First-principles data

Formula  Space group  Theory  Remark  Formation energy referenced to the Pm phases of BaGe3Se4 and BaGe3Te4 [meV/atom]
monoclinic BaGe3TeSe3  Cm  HSE06 hybrid DFT  doubtful: it includes the strain energy of another functional's geometry  33.14